Computed values

PBEsol predicts that Ca2Pb4Te3Se3 (space group Pmmm) (1 + 1 superlattice) has a hole effective mass (harmonic mean over directions) of 0.176 m_0.
r2SCAN gives monoclinic CeKCsI₅Br (space group Cm) (1 + 1 superlattice) (remark: doubtful) a hole effective mass (harmonic mean over directions) of 1.396 m_0.